First-principles data

Compound; Symmetry; System; Method; Remark; Result
Hf3TiVN5; R3m; neutral Hf vacancy (site 2 of 3), 40-atom cell; HSE12s; -; "net spin magnetization integrated over the cell 9.751 Bohr magnetons; highest spin magnetic moment among all atomic sites 2.134 Bohr magnetons"
rhombohedral mercury manganese fluoride HgMnF6; R-3; neutral H at an interstitial site, 32-atom host supercell; r2SCAN+rVV10; -; "net spin magnetization integrated over the cell 13 Bohr magnetons; highest spin magnetic moment among all atomic sites 3.393 Bohr magnetons"
cubic barium chromium niobium oxide Ba2CrNbO6; Fm-3m; Sc atom occupying a Cr lattice site, sublattice concentration 1/4; PBEsol+SOC; not the ground state; "net spin magnetization integrated over the cell 8.998 Bohr magnetons; highest spin magnetic moment among all atomic sites 2.663 Bohr magnetons; maximum absolute local orbital moment 0.040 Bohr magnetons"
trigonal B3P2Sb; P3m1; neutral B-on-P antisite defect (site 4 of 4), 48-atom host supercell; r2SCAN meta-GGA; doubtful: the moment doesn't fit the electron count, so bands are partly filled on this k-mesh; "net spin magnetization integrated over the cell 0.673 Bohr magnetons; highest spin magnetic moment among all atomic sites 0.102 Bohr magnetons"
rhombohedral GeBi2Te4; R-3m; Si atom occupying a Te lattice site (3-fold site), 6.25% Si doping; r2SCAN+rVV10; -; "net spin magnetization integrated over the cell 0.001 Bohr magnetons; highest spin magnetic moment among all atomic sites 0.000 Bohr magnetons"
cubic strontium metasilicate; Pm-3m; Mo atom occupying a Si lattice site, sublattice concentration 1/8; HSE06 hybrid DFT; -; net spin magnetization integrated over the cell 2 Bohr magnetons
L12 Fe3Ge; -; Ru atom occupying a Ge lattice site, sublattice concentration 1/8; r2SCAN+rVV10; doubtful: the k-mesh, or the interpolation on it, may be too coarse; net spin magnetization integrated over the cell 62.32 Bohr magnetons
KAgF4; I4/mcm; neutral Ag vacancy, 24-atom cell; DFT (PBEsol); -; "net spin magnetization integrated over the cell 3 Bohr magnetons; highest spin magnetic moment among all atomic sites 0.582 Bohr magnetons"
tetragonal FePd8 intermetallic; I4/mmm; neutral O at an interstitial site, 27-atom host supercell; HSE06 hybrid DFT; doubtful; net spin magnetization integrated over the cell 20.49 Bohr magnetons
monoclinic monocalcium aluminate; P21/m; vanadium atom occupying a Ca lattice site, sublattice concentration 1/4; TASK; -; "net spin magnetization integrated over the cell 2.999 Bohr magnetons; highest spin magnetic moment among all atomic sites 2.771 Bohr magnetons"
M-type LuTaO4; C2/c; H substituting for O (3-fold site), 12.5% H; r2SCAN meta-GGA; -; "net spin magnetization integrated over the cell 1 Bohr magnetons; highest spin magnetic moment among all atomic sites 0.619 Bohr magnetons"
FeSeO3F; P21/c; S substituting for O (site 1 of 3), 1 in 24; r2SCAN+rVV10; not the ground state; "net spin magnetization integrated over the cell 40 Bohr magnetons; highest spin magnetic moment among all atomic sites 4.067 Bohr magnetons"